[r2SCAN+D3(BJ)] monoclinic C₇H₇NO₂Se₄ (space group #14): mean distance from the Se site to its 2 nearest neighbours = 1.892 Å